With HSE06@PBE, we obtain for W4S5Se3 (#8) (Cm-ordered, unlike-pair fraction 50%) a calculated electronic band gap of 1.39 eV.
With rev-vdW-DF2, we obtain for NaSbS2 (R-3m) an enthalpy of formation of -0.78 eV/atom.
With r2SCAN, we obtain for TiVCN (#123) a DOS near EF (about ±0.2 eV) of 0.517 states/eV per atom and a Fermi velocity averaged over the Fermi surface of 5.035 10⁵ m/s.
With PET-MAD-S 1.6+D3(BJ) (machine-learned potential), we obtain for a sheet of BiSbSe2Te (+4% uniaxial strain along a shortest lattice vector, other dimensions held) a ΔE vs. the undeformed cell of 8.434 meV/atom and a uniaxial stress (tension positive) of 2.163 N/m.
Calculations on Cs4SnS4 (#215) ((001) biaxial strain, ε = +3.6%) with PBEsol yield a lowest optical phonon frequency at Γ (imaginary shown as negative) of 20.58 1/cm, an ε∞ (isotropic average) of 3.723, a directionally averaged long-wavelength refractive index of 1.929 and a birefringence (ne − no) of 0.043.
Calculations on NaLaScNbO6 (C2/m) (+2% uniaxial strain along [100]) with r2SCAN yield a first-shell Sc bond distance (max.) of 2.140 angstrom and a mean strain normal to the load axis of -0.428 %.
With r2SCAN, we obtain for In5Bi3 (#140) a DOS near EF (about ±0.4 eV) of 0.472 states/eV per atom.
Calculations on Bi2RuFeO6 (R3) (-1% biaxial strain in the (0001) plane) with PBEsol yield a cell volume per atom of 12.1 Å³/atom.
With PBE, we obtain for GeHf2N4 (#6) a cell volume per atom of 15.1 Å³/atom.
Calculations on Ti5HfCN5 (#156) with PBEsol yield a calculated electronic band gap of 0.00 eV.
Calculations on MgSc2O4 (#139) (lattice parameters set to MgY2O4 values) with r2SCAN yield a harmonic average of the effective mass of holes over crystal directions of 1.188 mₑ.
With PBE+U, we obtain for Eu4OBr6 (#186) a net spin moment of 2.54 Bohr magnetons per atom.